Computed values

Q: What does HISS give for a Si dangling bond (backed by three O) near the interface of nitrided SiO2 on Si(110) (6.1 Å into the amorphous SiO2 from interface 1) (remark: one site in one model; one charge is only metastable; the same calculation in HSE06 missed its lab check)?
A: The Fermi energy relative to the Si VBM at which charge states 0 and -1 are equally stable is 2.50 eV.